Calculations on In:ZrO2 in the antipolar Pbca phase, 6.25 cation% In, with compensating V_O on 1.56% of O sites (εxx = εyy = 0% referred to the polar phase's (001) plane, this phase's own lowest-energy orientation, one SQS realization, Zr30In2O63) with r2SCAN+rVV10 yield a mean Bader charge of In of 2.01 e, a mean Bader charge of Zr of 2.69 e and a mean Bader charge of O of -1.34 e.